{"formula": "HfPd2Cu", "case": "(100) film, about 8 Å thick ({110} on the underlying tetragonal axes), with Au for the outermost Cu", "xc": "DFT (PBEsol)", "work function Φ [eV]": 4.49}
{"formula": "1T-VS₂", "case": "aluminum atom occupying a vanadium lattice site (Al_{V}), substituted fraction x = 1/9", "xc": "DFT-LDA", "N(E) within ~0.4 eV of E_F [states/eV per atom]": 0.639, "spin polarization near the Fermi level [%]": 9.69, "total magnetic moment per cell [μB]": 3.25, "highest spin moment of any atom [μB]": 0.482}
{"formula": "As1 Ga4 N1 P2", "sg": "Pmm2, No. 25", "xc": "DFT (PBEsol)", "calculated gap between the highest occupied and lowest unoccupied levels [eV]": 0.183}
{"formula": "Ag2 As1 S4 Zn1", "sg": "I-4, No. 82", "case": "neutral silver-on-arsenic antisite defect (AgAs), 32-atom supercell", "xc": "DFT-LDA", "N(E) within ~0.4 eV of E_F [states/eV per atom]": 0.259}
{"formula": "(100)-oriented Ca2 H4 Pd1 surface", "sg": "I4/mmm, No. 139", "case": "3.5 Å thick film", "xc": "HSEsol", "EA [eV]": 2.95}
{"formula": "(11-20)-oriented Li2 N2 U1 surface", "sg": "P-3m1, No. 164", "case": "8.6 Å thick film", "xc": "DFT-LDA", "remark": "doubtful: it includes the strain energy of another functional's geometry", "surface energy [J m⁻²]": 1.53}
{"formula": "(10-10)-oriented Br1 Eu2 P1 surface", "sg": "R-3m, No. 166", "case": "6.1 Å thick film", "xc": "r2SCAN meta-GGA", "remark": "doubtful: it includes the strain energy of another functional's geometry", "surface energy [J m⁻²]": 0.82}
{"formula": "Hf3ZrCo4", "sg": "R-3m", "case": "neutral Co-on-Zr antisite, 32-atom cell, from the pure elements", "xc": "DFT (PBEsol)", "remark": "doubtful: the cell isn't fully relaxed", "defect formation energy [eV]": 0.98}
{"formula": "Bi1 I6 In2 Na1", "sg": "R3, No. 146", "case": "neutral iodine vacancy defect (VI) (site 1 of 2), 30-atom supercell", "xc": "HSE06 hybrid DFT", "average nearest-neighbor outward relaxation at the defect site [angstrom]": 0.063, "maximum displacement of a host atom from its unrelaxed position [angstrom]": 0.357}
{"formula": "Bi2 Ge2 Se5", "case": "2D form", "xc": "HSE06 hybrid DFT", "EA [eV]": 4.83}
{"formula": "Cu1 Pt2", "case": "(0001) thin film, ≈13-Å-thick layer", "xc": "DFT-LDA", "work function Φ [eV]": 6.03}
{"formula": "Sc3PTe", "sg": "P-1", "case": "neutral O interstitial, 30-atom cell, from the pure elements", "xc": "MACE-MPA-0 (machine-learned potential)", "defect formation energy [eV]": -5.32}
{"formula": "Pb3SnSe2Te2", "sg": "R3m", "case": "neutral Te vacancy (next to 6 Pb), 32-atom cell", "xc": "DD-RSH-CAM", "calculated widest DOS gap near the Fermi level E_F [eV]": 0.391, "calculated gap between the highest occupied and lowest unoccupied levels [eV]": 0.391}
{"formula": "(100)-oriented Cd2 Hg2 Se5 Zn1 surface", "sg": "I-4m2, No. 119", "case": "6.4 Å thick film", "xc": "HISS", "EA [eV]": 4.09}
{"formula": "Ag4 Ge1 S6 Si1", "sg": "Cm, No. 8", "xc": "evGW0@r2SCAN", "energy at which optical absorption first reaches 10 per micrometre [eV]": 2.938, "reflectivity at 589 nm [%]": 20.47, "index of refraction at 589 nm": 2.652, "optical extinction coefficient at a wavelength of 589 nm": 0.000, "index of refraction at 193 nm": 2.539, "optical extinction coefficient at a wavelength of 193 nm": 1.469}
{"formula": "Cr1 Mn1 Ru1 Sb1", "sg": "F-43m, No. 216", "xc": "DFT (PBEsol)", "remark": "doubtful", "unit-cell edge length a [angstrom]": 6.097, "ρ_calc [g/cm³]": 9.665, "avg. NN distance r_NN [angstrom]": 2.640, "minimum distance between any two atoms [angstrom]": 2.640}
{"formula": "H5 K3 Pt1", "sg": "P4/mbm, No. 127", "case": "gold atom occupying a platinum lattice site (AuPt), substituted fraction x = 1/4", "xc": "HSE06 hybrid DFT", "calculated widest DOS gap near the Fermi level E_F [eV]": 3.126, "calculated gap between the highest occupied and lowest unoccupied levels [eV]": 0.700, "total magnetic moment per cell [μB]": 1, "highest spin moment of any atom [μB]": 0.089}
{"formula": "Ag1 Rh2 Y5", "sg": "Fmmm, No. 69", "case": "copper atom occupying a silver lattice site (CuAg), substituted fraction x = 1/4", "xc": "r2SCAN+SOC", "remark": "doubtful: it includes the strain energy of another functional's geometry", "substitutional energy [eV]": 0.50}
{"formula": "(010)-oriented C3 Ge1 Si3 Sn1 surface", "sg": "Amm2, No. 38", "case": "6.9 Å thick film", "xc": "HISS", "work function Φ [eV]": 4.93}
{"formula": "Cd2 O5 Zn3", "sg": "Imm2, No. 44", "case": "aluminum atom occupying a zinc lattice site (AlZn) (site 1 of 2), substituted fraction x = 1/9", "xc": "r2SCAN meta-GGA", "substitutional energy [eV]": -3.60}
{"formula": "YVGe", "sg": "P4/nmm", "case": "(100) surface, 5.8 Å film", "xc": "PBEsol+DMFT", "largest long-lived d-shell local moment in the paramagnetic state [μB]": 1.181, "instantaneous d-shell moment (maximum over sites) [μB]": 2.311, "quasiparticle mass enhancement factor m*/m_b": 1.631}
{"formula": "LaIr2Zn2B", "sg": "P4/mmm", "case": "neutral Zn-on-B antisite, 24-atom cell, from the pure elements", "xc": "r2SCAN meta-GGA", "defect formation energy [eV]": 2.21}
{"formula": "(010)-oriented Ir1 Ti4 Zr1 surface", "sg": "C2/m, No. 12", "case": "9.0 Å thick film", "xc": "HSE06 hybrid DFT", "calculated electronic band gap [eV]": 0.00}
{"formula": "Cl1 Sb1 Se1", "sg": "P6₃mc, No. 186", "case": "2D form, 2-layer-thick film", "xc": "SCAN", "calculated electronic band gap [eV]": 0.78}